(11-20) AuScSi surface in P-6m2, No. 187, thickness t = 4.2 Å
functional: r²SCAN
WF: 4.43 eV